Calculations on gaseous BrO2⁺ (cation of: bromine dioxide) with ωB97M-V//ωB97X-D3(BJ) (remark: spin-contaminated) yield a ground state multiplicity M of 1.

With ωB97M-V//ωB97X-D3(BJ), we obtain for gaseous NiH(CH2CHCH2) a multiplicity of the most stable spin state of 1.

With ωB97M-V//ωB97X-D3(BJ), we obtain for gaseous VCp2⁺ (cation of: bis(cyclopentadienyl)vanadium) a ground state multiplicity M of 3.

With ωB97M-V//ωB97X-D3(BJ), we obtain for gaseous MoCpMe2⁻ (anion of: (cyclopentadienyl)dimethylmolybdenum) (remark: a ground state's spin is unsure) a ground state multiplicity M of 3.

Calculations on gaseous SnBrI (name: bromoiodotin) with ωB97M-V//ωB97X-D3(BJ) yield a ground state multiplicity M of 1.

Calculations on gaseous MoCpF⁻ (anion of: (cyclopentadienyl)fluoromolybdenum) with ωB97M-V//ωB97X-D3(BJ) yield a ground state multiplicity M of 2.

With ωB97M-V//ωB97X-D3(BJ), we obtain for gaseous SiH2(NEt2)⁺ (cation of: (diethylamido)dihydridosilicon) a ground state multiplicity M of 1.

Calculations on gaseous MnCp(vtms)(CO)2 (vtms: vinyltrimethylsilane) with ωB97M-V//PBE0-D3(BJ) yield an electronic ground-state spin multiplicity of 1.